{"compound": "clean RuAl(110) surface", "system": "surface Ru atom (bonded to 6 Al and 4 Ru, and to Si of the adsorbate; 0.1 Å above the adsorbate-free surface's top heavy atom; one of 2 alike) beside intact adsorbed SiCl2, surface concentration Γ = 1.00 nm⁻²", "method": "r2SCAN ΔSCF on r2SCAN+rVV10 geometries", "remark": "its lab check passed, but had no case like this; at best metastable, as a reacted form is lower", "Ru 3d5/2 CLS relative to the substrate component [eV]": 0.12, "initial-state component of the Ru 3d5/2 binding energy shift with respect to the substrate line [eV]": 0.13, "final-state contribution to the Ru 3d5/2 core-level shift relative to the substrate peak [eV]": -0.01}